Computed values

When cubic Na2TaNbO6 (Fm-3m) is calculated with GLLB-SC (remark: doubtful), the reciprocal of the direction-averaged inverse hole effective mass is 1.841 mₑ.